First-principles data

Crystal & Case & Method & Remark & Result \\
\hline
bare Rh(111) & I atom (in I3Ti; bonded to Ti, and to Rh of the surface) of reacted TiI4 (split into I3Ti (on Rh) and I (on Rh)), coverage 1.01 per nm² & r2SCAN ΔSCF on r2SCAN+rVV10 geometries & its lab check passed, but had no case like this; other products may be lower & I 3d5/2 binding energy (referenced to the Fermi level, calibrated to one measured line) 619.50 eV \\
TiN(111), with a full layer of NH in the places of the next N & I atom (no bond to the surface; accepting 3 H bonds from N; one of 2 alike) of reacted SiH2I2 (split into SiH2 (on N) and 2 × I (with no bond to the surface)), coverage 1.08 per nm² & PBEsol ΔSCF on r2SCAN+rVV10 geometries & its lab check passed, but had no case like this; an idealized termination; other products may be lower; a charge-transfer final state, so the main line may lie higher & I 3d5/2 binding energy (referenced to the Fermi level, calibrated to one measured line) 617.90 eV \\
clean m-ZrO2(-111) & I atom (bonded to Hf, and to 2 Zr of the surface) of intact adsorbed HfI4, θ = 0.75 nm⁻² & HSE06 ΔSCF on r2SCAN+rVV10 geometries & its lab check passed, but had no case like this & E_B(I 3d5/2) (adsorbate-free surface E_vac = 0, calibrated to one experimental line) 624.52 eV \\
clean AlN(10-10) surface & I atom (bonded to Si, and to Al of the surface) of intact adsorbed SiH2I2, θ = 1.08 nm⁻² & r2SCAN ΔSCF on r2SCAN+rVV10 geometries & its lab check passed, but had no case like this; at best metastable, as a reacted form is lower & E_B(I 3d5/2) (adsorbate-free surface E_vac = 0, calibrated to one experimental line) 624.90 eV \\
OH/H-terminated Si(100)-(2×1) (one of each per dimer, all OH on the same side of the dimer row) & I atom (bonded to Si of the surface; accepting an H bond from O) of reacted HI (split into I (on Si) and H (on Si)), θ = 0.85 nm⁻² & PBEsol ΔSCF on r2SCAN+rVV10 geometries & its lab check passed, but had no case like this; the surface is metastable, as it has a lower form; other products may be lower & E_B(I 3d5/2) (adsorbate-free surface E_vac = 0, calibrated to one experimental line) 624.23 eV \\
bare wurtzite ZnO(10-10) surface & I atom (in H2ISi; bonded to Si, and to Zn of the surface) of reacted SiH2I2 (split into H2ISi (on O and Zn) and I (on Zn)), θ = 0.75 nm⁻² & r2SCAN ΔSCF on r2SCAN+rVV10 geometries & its lab check passed, but had no case like this; other products may be lower & E_B(I 3d5/2) (adsorbate-free surface E_vac = 0, calibrated to one experimental line) 625.83 eV \\
clean InP(110) surface & I atom (bonded to In of the surface) of reacted SiH2I2 (split into H2ISi (on In and P) and I (on In)), θ = 0.68 nm⁻² & r2SCAN ΔSCF on r2SCAN+rVV10 geometries & its lab check passed, but had no case like this; other products may be lower & E_B(I 3d5/2) (adsorbate-free surface E_vac = 0, calibrated to one experimental line) 623.79 eV \\
hydroxylated monoclinic HfO2(-111) surface (2.3 terminal OH/nm², 2.3 bridging OH/nm²) & I atom (bonded to Hf of the surface; accepting 2 H bonds from O) of reacted SiI4 (split into I3Si (on Hf and O) and I (on Hf)), θ = 0.76 nm⁻² & r2SCAN ΔSCF on r2SCAN+rVV10 geometries & its lab check passed, but had no case like this; other products may be lower & E_B(I 3d5/2) (adsorbate-free surface E_vac = 0, calibrated to one experimental line) 623.61 eV \\
pristine NiSi(010) in the Pnma setting with b as the smallest lattice parameter & I atom (bonded to 2 Ni of the surface) of reacted TiI4 (split into I2Ti (on Ni and Si), I (on Si) and I (on Ni)), θ = 0.89 nm⁻² & r2SCAN ΔSCF on r2SCAN+rVV10 geometries & its lab check passed, but had no case like this; the thin slab distorts; the surface is metastable, as it has a lower form; other products may be lower & I 3d5/2 binding energy (referenced to the Fermi level, calibrated to one measured line) 618.88 eV \\
(2×2)-O_fcc/Ir(111) at θ_O = 0.25 & I atom (bonded to Ti) of intact adsorbed TiI4, θ = 0.98 nm⁻² & PBEsol ΔSCF on r2SCAN+rVV10 geometries & its lab check passed, but had no case like this; at best metastable, as a reacted form is lower; a bond of the surface opens & I 3d5/2 binding energy (referenced to the Fermi level, calibrated to one measured line) 618.50 eV \\